Calculated properties

A sheet of 1T-Sc2CCl2 in P-3m1 (2 layers) was studied in r2SCAN+rVV10, where its electron affinity equals 5.03 eV.

the tetragonal Mg₂SO (110) surface in P4/mmm, #123 (9.7 Å thick film) was studied in DFT-PBE, where its electron affinity equals 2.43 eV.